rhombohedral Al2CuLi6(10-10) in R-3m | r2SCAN | E_vac − EF 3.7 eV
monoclinic ZrZnMgSiN4 in Pc | HSE06 | calculated Eg 4.1 eV
Rb5Ti4O6F9 in P63/mmc | HSE06 | magnetization M 0.0 μB/atom
orthorhombic NiCaSi2 in Cmcm | PBEsol | bulk modulus 103 GPa